Formula; Case; Theory; Remark; Result
atomic Cl adsorbed on Al-terminated RuAl(100) precovered with 20.5 O per nm²; 1.07 nm² cell; r²SCAN+rVV10//rev-vdW-DF2; "the same calculation in rev-vdW-DF2 missed its lab check on clean surfaces; the surface itself rearranges; the layer rearranges into a lower form than its reference; may include a further rebuilding of the surface"; "adsorbate binding energy (negative = attractive) -3.80 eV; change in adsorption energy relative to the clean surface (positive = weaker binding) 0.40 eV"
SiHF₃ surface species on tetragonal MoSi₂(110) with Mo and Si in the outermost layer; -; r²SCAN+rVV10//rev-vdW-DF2; the same calculation in rev-vdW-DF2 missed its lab check; "adsorbate binding energy (negative = attractive) -1.20 eV; E_form (ref. HF(g), SiH₄(g), H₂(g)) -5.35 eV"
CHF₃/β-Si₃N₄(0001) (clean surface); non-dissociative adsorption, θ = 0.67 nm⁻²; r²SCAN+rVV10; "not checked against measurements; the surface is metastable, as it has a lower form; at best metastable, as a reacted form is lower in r2SCAN+rVV10"; electronic adsorption energy ΔE_ads, exothermic negative -0.95 eV
RuO₄ on hydroxylated h-La₂O₃(0001) (10.0 OH/nm²); non-dissociative adsorption, θ = 0.83 nm⁻²; HSE06-D3//r²SCAN+rVV10; "not checked against measurements; its spin isn't that in which it was relaxed; one of several forms of this termination; the surface is metastable, as it has a lower form"; electronic adsorption energy ΔE_ads, exothermic negative -1.60 eV
AsH₃/β-Ga₂O₃(010) (clean surface); non-dissociative adsorption, θ = 0.73 nm⁻²; HSE06-D3//r²SCAN+rVV10; "not checked against measurements; the surface is metastable, as it has a lower form; at best metastable, as a reacted form is lower in r2SCAN+rVV10"; electronic adsorption energy ΔE_ads, exothermic negative -1.12 eV
dicobalt hexacarbonyl tert-butylacetylene adsorbed on 4H-SiC(0001), with one OH on each top Si atom; coverage 0.56 per nm², intact; HSE06-D3//r²SCAN+rVV10; "not checked against measurements; an idealized termination"; electronic adsorption energy ΔE_ads, exothermic negative -0.85 eV
pyrrolidine adsorbed on α-cristobalite SiO2(101) with 4.9 single silanols per nm²; coverage 0.61 per nm², intact; RPBE-D3//r²SCAN+rVV10; the same calculation in r2SCAN+rVV10 missed its lab check; electronic adsorption energy ΔE_ads, exothermic negative -0.97 eV
HCl on the Co/Si-terminated (110) surface of CoSi₂; -; rev-vdW-DF2; this method missed its lab check; adsorbate binding energy (negative = attractive) -0.28 eV